| Formula | Symmetry | Functional | Remark | Enthalpy of formation [eV atom⁻¹] |
|---|---|---|---|---|
| RbNaH2O2 | Pm | PBE | doubtful: it includes the strain energy of another functional's geometry | -1.25 |
| HfTaC2 | P4/mmm | PBEsol | - | -0.87 |